Simulation summary

| crystal | functional | remark | result |
|---|---|---|---|
| the reaction SiH2Br2* → SiHBr2* + H* on Mo(111) | harmonic transition-state theory on r2SCAN+rVV10//rev-vdW-DF2 | the same calculation in rev-vdW-DF2 missed its lab check on barriers; it probably has a faster way to split; the saddle is mainly another motion than the bond's breaking; further bonds break past the saddle | log10 k_fwd (s⁻¹) at 200 °C 12.6; log10 k_fwd (s⁻¹) at 300 °C 12.6; log10 k_fwd (s⁻¹) at 400 °C 12.6; log10 of the site-normalized backward rate constant in s⁻¹ at unit coverages, 300 °C -9.5; log10 of the reaction probability per gas-surface collision at 300 °C 0.0 |
| the reaction Ru(CH2CHCHCH2)* + O* → Ru* + CH2CHCHCH2O* on Ru(10-15) | harmonic transition-state theory on r2SCAN+rVV10//rev-vdW-DF2 | the same calculation in rev-vdW-DF2 missed its lab check on barriers; an earlier saddle may be higher | log10 of the forward rate constant in site⁻¹ s⁻¹ at 200 °C and unit coverages -15.4; log10 of the forward rate constant in site⁻¹ s⁻¹ at 300 °C and unit coverages -10.5; log10 of the forward rate constant in site⁻¹ s⁻¹ at 400 °C and unit coverages -7.1; log10 of the site-normalized backward rate constant in s⁻¹ at unit coverages, 300 °C 0.9 |